Simulation summary

FeNi6Ge in P4/mmm, -0.8% uniaxial strain along [001]; MACE-MPA-0 (machine-learned potential); elastic strain energy: 0.319 meV atom⁻¹; σ_uniaxial (tensile > 0): -1.131 GPa
W4BC in P2/c, monoclinic, +0.75% biaxial strain in the (100) plane; CHGNet 0.3.0 (machine-learned potential); elastic strain energy: 0.743 meV atom⁻¹; mean in-plane stress σ∥ (positive = tensile): 1.206 GPa
PdAu2 in C2/m, monoclinic, -3.6% uniaxial strain along [010]; r2SCAN meta-GGA (remark: doubtful); elastic strain energy: 3.766 meV atom⁻¹
NbMo6 in R-3m, rhombohedral, +1.2% biaxial strain in the (0001) plane; MACE-MPA-0 (machine-learned potential); elastic strain energy: 5.036 meV atom⁻¹; mean in-plane stress σ∥ (positive = tensile): 4.152 GPa